First-principles data

[HISS] alpha-quartz SiO2 in P3221, B on Si's site next to interstitial Cu, net spin 0 μB at charge 0 and 1 μB at charge -1 (remark: one charge is never the lowest (negative U); from an extrapolated curve; such values missed their lab check): structural relaxation energy of the q = -1 state from the atomic positions of the q = 0 state = 2.33 eV, Huang–Rhys factor for lattice relaxation after the charge-state change 0 → -1, evaluated in charge state -1 = 63
[r2SCAN+rVV10 with HSE06 band edges] 2H-MoTe2 in P63/mmc, interstitial Ti (remark: a lower state may be missing; less sure for a partly filled d or f shell; a charge may not be stable): (0/−) acceptor level above the valence band = 0.97 eV, (0/−) acceptor level below the conduction band = 0.22 eV, (−/2−) double acceptor level above the valence band = 1.17 eV, (−/2−) double acceptor level below the conduction band = 0.02 eV
[rev-vdW-DF2//r2SCAN+rVV10] GaF3(01-12), fivefold site, reaction Ga* + 3 F* + 2 THF(g) → Ga vacancy + GaF3(THF)2(g) at a top Ga atom (originally bonded to 5 F), periodic surface cell, 2.01 nm² in area (remark: not checked against measurements): overall reaction energy, normalised to the number of atoms removed = 1.74 eV
[HSE06 on r2SCAN geometries] amorphous In-Ga oxide (In:Ga = 3:1), O atom (bonded to 2 In and 1 Ga at 1.89 to 2.20 Å), defect-free, quenched sample 8 (remark: such values missed their lab check; a learned potential made the glass): ¹⁷O quadrupole coupling constant (C_Q) = 5.09 MHz
[r2SCAN ΔSCF on r2SCAN+rVV10 geometries] bare (0001) face of beta-Si3N4, surface Si atom (bonded to 3 N, and to Co of the adsorbate; 0.2 Å below the adsorbate-free surface's top heavy atom) beside intact adsorbed dicobalt hexacarbonyl tert-butylacetylene, θ = 0.67 nm⁻² (remark: its lab check passed, but had no case like this; the surface is metastable, as it has a lower form; partly dissociated, with a bond stretched by over 18%; at best metastable, as a reacted form is lower; a bond of the surface opens): Si 2p3/2 BE (vs. E_vac of the adsorbate-free surface, one-point calibration to experiment) = 106.39 eV, Si 2p3/2 core-level shift with respect to the substrate line = -0.42 eV, initial-state contribution to the Si 2p3/2 core-level shift relative to the substrate peak = 0.19 eV, final-state component of the Si 2p3/2 CLS (referenced to the substrate line) = -0.61 eV
[PBEsol ΔSCF on HSE06 geometries] Al2O3/4H-SiC(0001) stack, O atom (bonded to 4 Al at 1.86 to 2.18 Å; 4.3 Å from the defect's centre; 3.1 Å into the amorphous Al2O3 from the interface at the Si face (0001) of 4H-SiC) at an O vacancy (charge 0; 5.3 Å into the amorphous Al2O3 from the interface at the C face (000-1) of 4H-SiC) in a stack (remark: atoms' shifts narrowly missed their lab check; one small model of the interface): O 1s BE shift vs. the same atom without the defect = 0.92 eV, contribution of initial-state effects to the oxygen 1s XPS shift compared with the same atom without the defect = 1.20 eV, final-state (screening) contribution to the O 1s binding energy shift relative to the same atom in the defect-free structure = -0.28 eV
[HSE06-D3//r2SCAN+rVV10] CF2 on hydroxylated α-Al2O3 (1-102) with 4.1 on-top OH and 4.1 bridging OH groups per nm², coverage 0.82 per nm², reacted: split into CF (on Al and O) and F (on Al), 1 C-F bond opened (remark: not checked against measurements; other products may be lower): reactive adsorption energy from the gas (negative if exothermic) = -3.72 eV
[rev-vdW-DF2//r2SCAN+rVV10] YF3(010) with one added YF3 unit, reaction YCl* + 2 F* → YF2Cl(g) at the added Y atom (originally bonded to 6 F), 1.66 nm² cell (remark: not checked against measurements): energy required for desorption of the etch product = 2.96 eV
[DFT-r2SCAN] ZB InP, Mg dopant on an In site complexed with a P-on-In antisite defect, charge -1, C1 symmetry, local vibrational mode: the 14th highest of 14 found about its light atoms, in a phonon gap (remark: further local modes may be missing): angle between ⟨110⟩ and the displacement of the defect Mg atom = 13 deg
[DFT-HSE06] Si dangling bond with two Si back bonds and one O back bond near the Si(001)/HfO2 interface after S addition, 0.5 Å inside the Si from interface 1, where its top (001) surface meets HfO2 (remark: one site in one model; the site was built around H, so may be tight; a lower structure may be missing; the passivant also bonds to other atoms; not checked against measurements): Eb(S) at constant q = 0 (vs. free S atom, Eb > 0 means bound) = 3.82 eV, Eb(S) at constant q = -1 (vs. free S atom, Eb > 0 means bound) = 4.68 eV, S detachment energy to a free atom (electron chemical potential at Si midgap, positive if bound) = 4.22 eV, binding energy Eb with respect to a free S atom (EF at the Si CBM, Eb > 0 if bound) = 4.68 eV
[rev-vdW-DF2] bond-breaking step RhCl(PF3)2* → Rh(PF3)2* + Cl* on oxygen-precovered rhodium (211), 7.9 O nm⁻², slab area 1.78 × 10⁻¹⁴ cm² per cell (remark: this method missed its lab check on clean surfaces' barriers; the barrier may be far too high, as the path may not begin at the reactant's lowest pose; the saddle has no imaginary mode on a rigid slab; the layer rearranges into a higher form than its reference, and a lower one may exist): ETS − E(gas-phase reactant) = -2.04 eV
[transition-state theory on PBEsol with r2SCAN+rVV10's prefactor] isolated Au atom adsorbed at the B-type ledge of Ag(111) (triangular microfacet geometry) (remark: the same calculation in r2SCAN+rVV10 missed its lab check on barriers; only a scale, as the barrier is under 3 kT): adatom jump rate per path on the terrace at 100 °C = 8.3e+10 s⁻¹, adatom jump rate per path on the terrace at 250 °C = 1.8e+11 s⁻¹, adatom jump rate per path on the terrace at 400 °C = 2.7e+11 s⁻¹